Calculated properties

| Compound | Case | Functional | Shortest bond length from Zn to the ligand's phosphoryl O [Å] | Longest bond length from Zn to the ligand's phosphoryl O [Å] | Shortest bond distance between zinc and an aqua ligand [angstrom] | Length of the longest zinc–water bond [angstrom] |
|---|---|---|---|---|---|---|
| [Zn(H2PO4)2(H2O)3]⁰(aq) | trigonal bipyramidal, singlet, ligand bound by 2 phosphoryl O, protonated at phosphoryl O ×4; ligand, in any protonation state: phosphate | B3LYP-D4/C-PCM with no outer waters | 1.985 | 2.002 | 2.062 | 2.159 |